First-principles data

bare GaAs (001) face with the α variant of the centered 4×4 reconstruction, reaction AsH2C(CH3)3(g) → AsHC(CH3)3* + H* (dissociative adsorption; AsHC(CH3)3 goes to the Ga atom and H to the As atom) at the two atoms of one dimer (bare Ga and bare As), the dimer is the middle one of its block, 1.28 nm² cell; r2SCAN+rVV10; TS distance between the As and Ga atoms that become bonded 2.44 Å; TS distance between the H and As atoms that become bonded 1.81 Å; transition-state interatomic distance of the As–H bond broken in the reaction 1.86 Å; minimum possible magnitude of the imaginary frequency at the saddle point 718 1/cm